Calculated properties

[G0W0 from r²SCAN + r²SCAN+rVV10 relaxation energies] ordered AlSb0.5As0.5 in P-4m2, arsenic-site fluorine, chemically ordered alloy (remark: spin-orbit coupling matters here, and is left out; not converged with the cell's size; not checked against measurements): transition level above valence band (+2/0) = 0.42 eV